defect chalcopyrite CdIn2Se4 (I-4) by PBEsol => volume 28.2 Å³/atom